r2SCAN meta-GGA run on Na2Ni2O4I [P-1] (remark: the magnetic order is undecided) finished: net magnetic moment = 0.0 μB/atom
r²SCAN+rVV10 run on ZnTaO3F [Pc] finished: net magnetic moment = 0.0 μB/atom
GGA-PBE run on TaSiAs [P4/nmm] finished: net magnetic moment = 0.0 μB/atom
r2SCAN meta-GGA run on NaY(PO4)F [C2/m] finished: net magnetic moment = 0.0 μB/atom
r2SCAN meta-GGA run on TlLu(SeO3)2 [P-3m1] finished: net magnetic moment = 0.0 μB/atom
r²SCANh run on KNbTeO6 [Pnma] finished: net magnetic moment = 0.0 μB/atom
r2SCAN meta-GGA run on LaRu4B4 [P42/nmc] finished: net magnetic moment = 0.0 μB/atom
r2SCAN meta-GGA run on NiPd2Hg [P4/mmm] finished: net magnetic moment = 0.0 μB/atom
r2SCAN meta-GGA run on Y3Cu2BeAl3 [P-62m] finished: net magnetic moment = 0.0 μB/atom
r²SCAN+rVV10 run on Rb2AuInI6 [Cm] finished: net magnetic moment = 0.0 μB/atom
r2SCAN meta-GGA run on LiCrGe2O6 [C2/c] (remark: the magnetic order is undecided) finished: net magnetic moment = 0.3 μB/atom
r²SCAN+rVV10 run on BaAuTeF [Cmme] finished: net magnetic moment = 0.0 μB/atom